Formula; Space group; Case; Functional; Result
B₄TaTi; P6/mmm; -; GGA-PBEsol; "density of states within about 0.2 eV of the Fermi level 0.228 states/eV per atom; Drude plasma energy (mean over directions) 7.043 eV; Drude plasma energy (in the basal plane) 6.999 eV; Drude plasma energy (along c) 7.128 eV; resistivity times mean free path, ρλ (mean over directions) 8.498 10⁻¹⁶ Ω m²; resistivity times mean free path, ρλ (in the basal plane) 8.654 10⁻¹⁶ Ω m²"
Ti6Si2P; P-62m; -; DFT-LDA; density of states within about 0.2 eV of the Fermi level 0.413 states/eV per atom
CuIn₃Pd₂; P3̄m1; -; r²SCAN+rVV10; density of states within about 0.2 eV of the Fermi level 0.229 states/eV per atom
VIr3; Pm-3m; at 3 GPa; DFT-LDA; "density of states within about 0.2 eV of the Fermi level 0.564 states/eV per atom; mean Fermi velocity 4.710 10⁵ m/s"
GaIrLaN; P4/nmm; -; HSE03; density of states within about 0.2 eV of the Fermi level 0.251 states/eV per atom
In₂Pd; Fm3̄m; -; MVS; "density of states within about 0.2 eV of the Fermi level 0.361 states/eV per atom; mean Fermi velocity 12.45 10⁵ m/s"
MgHfPd2; Fm-3m; +3% biaxial strain in the (111) plane; r²SCAN; "density of states within about 0.2 eV of the Fermi level 0.538 states/eV per atom; mean Fermi velocity 6.401 10⁵ m/s; energy relative to the unstrained cell 19.45 meV/atom; mean in-plane stress, positive in tension 5.973 GPa"
Ta₃WZr₂; R3̄m; -; r²SCAN+rVV10+SOC; density of states within about 0.2 eV of the Fermi level 1.353 states/eV per atom